formula  system  functional  remark  mean ICOHP of the intact back bonds to Ge, Si before the modification (surface Si bonded to 2 F of the added atoms) [eV]  mean ICOHP of the intact back bonds to Ge, Si after the modification (surface Si bonded to 2 F of the added atoms) [eV]
Si0.5Ge0.5(100)-(2×1), with one Cl on each dimer atom, after replacing 6.5 Cl per nm² by F  1.23 nm² cell  r2SCAN+rVV10  a rebuilt layer, which a real surface needn't reach; from a provisional projection; one random arrangement of the alloy  -5.51  -5.86